DFT results

Q: What does ωB97M-V//r2SCAN+rVV10 give for TiCp(OMe)3 adsorbed on hydroxylated α-Al2O3(0001), with 15.3 bridging OH per nm² (coverage 0.73 × 10¹⁴ cm⁻², molecular state) (remark: not checked against measurements)?
A: The adsorption energy E_ads (negative = exothermic) is -1.09 eV.

Q: What does r2SCAN+rVV10 give for AlMeCl2 adsorbed on α-cristobalite SiO2(101) with 2.4 OSiMe3 and 2.4 OH per nm² (coverage 0.61 × 10¹⁴ cm⁻², molecular state) (remark: not checked against measurements; distant slab atoms move, so it may depend on the cell's size; one of several forms of this termination; counts from the monomer, though the vapour can be largely dimers)?
A: The adsorption energy E_ads (negative = exothermic) is -1.42 eV.

Q: What does ωB97M-V//r2SCAN+rVV10 give for HI adsorbed on Si(100)-(2×1), with one Cl on each dimer atom (coverage 0.85 per nm², intact) (remark: not checked against measurements)?
A: The adsorption energy E_ads (negative = exothermic) is -0.19 eV.

Task: estimate the r2SCAN+rVV10//rev-vdW-DF2 result for adsorbed CH2NH on Ru(10-11) (remark: the same calculation in rev-vdW-DF2 missed its lab check).
Answer: E_ads (negative if bound) -2.70 eV and ΔEf (vs. CH4(g), NH3(g), H2(g)) -0.01 eV

Task: estimate the rev-vdW-DF2 result for molecularly adsorbed H(acac) on Mo(321) (Hacac: acetylacetone (enol)) (remark: this method missed its lab check).
Answer: E_ads (negative if bound) -2.89 eV and ΔEf (vs. CH4(g), H2O(g), H2(g)) 2.40 eV

Task: estimate the r2SCAN+rVV10 result for HCOOH adsorbate on a bare m-HfO2(-111) slab (coverage 0.76 × 10¹⁴ cm⁻², molecular state) (remark: at best metastable, as a reacted form is lower in r2SCAN+rVV10).
Answer: adsorption energy E_ads (negative = exothermic) -1.74 eV